First-principles data

We ran HSE06 on r2SCAN geometries on B substituting for Si at the interstitial-type Frank partial in silicon (Si) (space group Fd-3m) (Burgers vector 1/3⟨111⟩, line along ⟨110⟩, fault plane (111), core structure: 5/7 ring, with every atom fourfold, one defect per 15.4 Å of line) (remark: the same calculation in r2SCAN missed its lab check) and found that its binding energy to the dislocation (positive = attractive) at a Fermi level 0.19 eV above the VBM is 0.71 eV and its binding energy to the dislocation (positive = attractive) at a Fermi level 0.8 eV above the VBM is 0.71 eV. When V_Si at the C-core 90° Shockley partial dislocation on the basal plane in silicon carbide (SiC) (space group P6_3mc) (4H polytype, Burgers vector 1/3⟨1-100⟩, line along ⟨11-20⟩, glide plane (0001), core structure: glide set, with the single-period reconstruction, one defect per 12.3 Å of line) is calculated with HSE06 on r2SCAN geometries (remark: the same calculation in r2SCAN missed its lab check in Si; may include the metastable core's own relaxation; a neighbour fills the vacancy at the core or in the bulk), the Eb to the dislocation (Eb > 0 attractive), EF at midgap, q_core = 0, q_bulk = +1 is 3.47 eV and the binding energy to the dislocation in charge state +2 (positive = attractive) is 3.05 eV.